interstitial H in the near-interface region of the Al2O3/In0.5Ga0.5As(110) system, 0.1 Å into the amorphous Al2O3 from interface 2, the lower (110) face of In0.5Ga0.5As against Al2O3, bonded to 1 As at charge +1, bonded to 1 As at charge -1 by TASK (remark: one site in one model; not converged with the cell's size; the same calculation in HSE06 missed its lab check) => Fermi level position above the In0.5Ga0.5As VBM where the stable charge state changes between +1 and -1 0.54 eV